{"compound": "ordered Hf0.25Zr0.75S2", "space_group": "P4/mmm", "method": "MACE-MPA-0 (machine-learned potential)", "min. optical phonon freq. at Γ (imag. as negative) [cm^-1]": -110.6}
{"compound": "ordered Si2.5Ge0.5C2", "space_group": "R3m", "method": "GFN1-xTB (tight binding)", "min. optical phonon freq. at Γ (imag. as negative) [cm^-1]": 52.79}
{"compound": "ordered Nb0.5Ta0.5N", "space_group": "P-6m2", "method": "MACE-MPA-0 (machine-learned potential)", "min. optical phonon freq. at Γ (imag. as negative) [cm^-1]": 145.7}
{"compound": "CSn2SiO8", "space_group": "P3m1", "method": "SevenNet-0 (machine-learned potential)", "min. optical phonon freq. at Γ (imag. as negative) [cm^-1]": -164.4}
{"compound": "MgSrBr4", "space_group": "R-3m", "method": "PET-MAD-S 1.6 (machine-learned potential)", "min. optical phonon freq. at Γ (imag. as negative) [cm^-1]": -136.4}
{"compound": "NbSiC2", "space_group": "P3m1", "method": "PET-OMAD-S (machine-learned potential)", "min. optical phonon freq. at Γ (imag. as negative) [cm^-1]": 45.82}
{"compound": "beta-TaNO", "space_group": "P2_1/c", "system": "-2.4% axial strain in the [001] direction", "method": "CHGNet 0.3.0 (machine-learned potential)", "min. optical phonon freq. at Γ (imag. as negative) [cm^-1]": 97.54}
{"compound": "NiPtFe2", "space_group": "R-3m", "method": "SevenNet-0 (machine-learned potential)", "min. optical phonon freq. at Γ (imag. as negative) [cm^-1]": 54.83}
{"compound": "BiSbSTe2", "space_group": "R3m", "method": "r2SCAN+rVV10", "min. optical phonon freq. at Γ (imag. as negative) [cm^-1]": 38.65}
{"compound": "YGaTe2H2", "space_group": "Pmm2", "method": "PET-MAD-S 1.6 (machine-learned potential)", "min. optical phonon freq. at Γ (imag. as negative) [cm^-1]": -62.78}
{"compound": "Na6SbBi", "space_group": "P-6m2", "method": "PBEsol", "min. optical phonon freq. at Γ (imag. as negative) [cm^-1]": 39.19}
{"compound": "TaSi4CGe4", "space_group": "R3m", "method": "PET-MAD-S 1.6 (machine-learned potential)", "min. optical phonon freq. at Γ (imag. as negative) [cm^-1]": 42.37}